DFT results

Calculations on ZnCrF₆ in R3̄, #148 (+1.2% uniaxial strain parallel to [0001]) with HISS yield a largest spin moment on one atom of 1.731 μB, an energy relative to the unstrained cell of 0.376 meV/atom and a uniaxial stress, positive in tension of 0.810 GPa.

Calculations on CaYTeSe in R3m with HSE (remark: doubtful: it includes the strain energy of another functional's geometry) yield a formation energy of -1.85 eV/atom.

With PBEsol+D3(BJ)-ATM, we obtain for RbK₂P in Fm3̄m, #225 a formation energy of -0.28 eV/atom.

With MS0, we obtain for TiSnSe₂Te₂ in C2/m, #12 a formation energy of -0.56 eV/atom.

With HSE, we obtain for BaY₂Se₃ in P3̄m1, #164 a density of states within about 0.2 eV of the Fermi level of 0.343 states/eV per atom.

Calculations on ordered In₀.₇₅Ga₀.₂₅Sb in R3̄m, #166 with GGA-PBEsol yield a formation energy of 0.02 eV/atom.

Calculations on SrCaCdGa in F4̄3m, #216 with HSE yield a calculated band gap of 0.00 eV.

With r2SCAN+SOC, we obtain for Pd₂CuAl in Cmmm, #65 a density of states within about 0.2 eV of the Fermi level of 0.272 states/eV per atom and a mean Fermi velocity of 8.012 10⁵ m/s.